RbTi2(PO4)3 (space group R-3c) | BEEF-vdW | elastic constant C33 213 GPa | elastic constant C44 76.1 GPa | elastic constant C66 48.6 GPa
C-type O3Sc2, structure relaxed at the r²SCAN level | G₀W₀@r2SCAN | calculated direct band gap 6.50 eV; vs observed: band gap = 6.0 eV (cubic)